Simulation summary

compound & symmetry & theory & energy of mixing ΔE_mix (reference states: Cs4AsI and Rb4AsI, both in space group R-3m) [meV atom⁻¹] \\
\hline
Cs7RbAs2I2 & Pm, monoclinic & r²SCAN & -0.903 \\